Computed values

r2SCAN run on Lu6TaBi2 in P-62m finished: density = 11.08 g/cm3, energy above the lowest-energy combination of other phases = 7 meV atom⁻¹, energy of cohesion = 4.68 eV atom⁻¹, Fermi-level density of states = 0.51 per eV per atom
r2SCAN run on CoIr4 in I4/m, (101) face finished: specific surface energy = 2.9 J m-2
the study of a defect (r²SCAN, against HSE06's band edges) run on TeSeO4 in Ima2, substitutional Sb on the Se site (Sb_{Se}) finished: defect formation energy for a midgap Fermi level, minimized over the allowed atomic chemical potentials = 0.54 eV
an optimally tuned hybrid (PBE-based) run on hafnon (HfSiO4) finished: optimally tuned αSR = 31.9 %, spread of the Wannier function used for tuning = 0.98 Å²
r2SCAN run on Sc24Hf8N32Br in Cm, without spin polarization finished: formation energy from the elements = -2.0 eV atom⁻¹
r²SCAN+rVV10 run on BaNi2Zn9 in I41/amd finished: density = 7.51 g/cm3, energy above the lowest-energy combination of other phases = 27 meV atom⁻¹, energy of cohesion = 2.49 eV atom⁻¹, Fermi-level density of states = 0.56 per eV per atom
r²SCAN+rVV10 run on MgZnTeSe in R3m finished: density = 4.50 g/cm3, energy above the lowest-energy combination of other phases = 38 meV atom⁻¹, energy of cohesion = 3.14 eV atom⁻¹
r2SCAN run on 3R-CaSi2 finished: average energy of a set of vacancies = 2.16 eV